rutile SnO2 in P42/mnm, Fe migration by the interstitial mechanism, path: the lowest for long-range travel along one line, charge +3
functional: r²SCAN
remark: the supercell may bias an open shell's anisotropy; not checked against measurements
dE_m/dε for in-plane biaxial strain, (001) plane (ε > 0 in tension): -28 meV/%
change in migration barrier per unit tensile strain, uniaxial stress along [100]: -6 meV/%